Calculated properties

TiNbSb [I4mm]
functional: r2SCAN meta-GGA
elastic Debye temperature θD: 405.4 K